DFT results

Mo3P2O14 (R32, #155) was studied in a learned potential, which relaxed it where DFT didn't, where its volume, as a learned potential alone relaxes it equals 13.40 Å³ per atom, its formation energy, as a learned potential alone relaxes it equals -2.049 eV per atom and its energy above rivals, as a learned potential alone relaxes it equals 84 meV per atom.
CaB8O7N4 (C2, #5) was studied in the learned potential PET-MAD, at its own relaxed structure and not DFT's, where its volume, as a learned potential alone relaxes it equals 9.98 Å³ per atom, its formation energy, as a learned potential alone relaxes it equals -2.189 eV per atom and its energy above rivals, as a learned potential alone relaxes it equals 53 meV per atom.
Within the learned potential PET-MAD, at its own relaxed structure and not DFT's, PH6F3 (Pmmn, #59) is found to have a volume, as a learned potential alone relaxes it of 9.48 Å³ per atom, a formation energy, as a learned potential alone relaxes it of -1.022 eV per atom and an energy above rivals, as a learned potential alone relaxes it of -2 meV per atom.
LiIn2S3 (P3m1) was studied in a learned potential, which relaxed it where DFT didn't, where its volume, as a learned potential alone relaxes it equals 22.62 Å³ per atom, its formation energy, as a learned potential alone relaxes it equals -0.911 eV per atom and its energy above rivals, as a learned potential alone relaxes it equals 81 meV per atom.
K4VP2I2 (Cccm) was studied in the learned potential PET-OMATPES, at its own relaxed structure and not DFT's, where its volume, as a learned potential alone relaxes it equals 39.20 Å³ per atom, its formation energy, as a learned potential alone relaxes it equals -1.101 eV per atom and its energy above rivals, as a learned potential alone relaxes it equals 51 meV per atom.
Within the learned potential PET-MAD, at its own relaxed structure and not DFT's, Ir2ZrB2 (Fddd, #70) is found to have a volume, as a learned potential alone relaxes it of 13.82 Å³ per atom, a formation energy, as a learned potential alone relaxes it of -0.651 eV per atom and an energy above rivals, as a learned potential alone relaxes it of 141 meV per atom.
Within a learned potential, which relaxed it where DFT didn't, Zr4Si3Sb4 (P-42m) is found to have a volume, as a learned potential alone relaxes it of 21.82 Å³ per atom, a formation energy, as a learned potential alone relaxes it of -0.459 eV per atom and an energy above rivals, as a learned potential alone relaxes it of 263 meV per atom.
Within the learned potential PET-OMATPES, at its own relaxed structure and not DFT's, Cs2Mn2Te2O9 (R3m) is found to have a volume, as a learned potential alone relaxes it of 16.38 Å³ per atom, a formation energy, as a learned potential alone relaxes it of -1.575 eV per atom and an energy above rivals, as a learned potential alone relaxes it of 121 meV per atom.
Within the learned potential PET-MAD, at its own relaxed structure and not DFT's, La12Ir5Al2 (Imm2) is found to have a volume, as a learned potential alone relaxes it of 29.39 Å³ per atom, a formation energy, as a learned potential alone relaxes it of -0.537 eV per atom and an energy above rivals, as a learned potential alone relaxes it of 124 meV per atom.
ZrScGe (I4/mmm, #139) was studied in a learned potential, which relaxed it where DFT didn't, where its volume, as a learned potential alone relaxes it equals 19.68 Å³ per atom, its formation energy, as a learned potential alone relaxes it equals -0.686 eV per atom and its energy above rivals, as a learned potential alone relaxes it equals 105 meV per atom.
Na3H5Se2O10 (P1) was studied in the learned potential PET-MAD, at its own relaxed structure and not DFT's, where its volume, as a learned potential alone relaxes it equals 12.20 Å³ per atom, its formation energy, as a learned potential alone relaxes it equals -1.215 eV per atom and its energy above rivals, as a learned potential alone relaxes it equals 23 meV per atom.
Within the learned potential PET-OMATPES, at its own relaxed structure and not DFT's, AgMn3O6 (P2/m) is found to have a volume, as a learned potential alone relaxes it of 12.04 Å³ per atom, a formation energy, as a learned potential alone relaxes it of -1.746 eV per atom and an energy above rivals, as a learned potential alone relaxes it of 55 meV per atom.